Compound, Space group, Method, Remark, Magnetization M [Bohr magnetons per atom]
demicheleite-(I) (BiSI), Pnma, r2SCAN+rVV10, -, 0.00
LuPdSi, Pnma, PBE, -, 0.00
CsAgFeF6, P4/nmm, r2SCAN+U, -, 0.00
PmO4N, "Pmmn, no. 59", rev-vdW-DF2, 4f moments left out, 0.00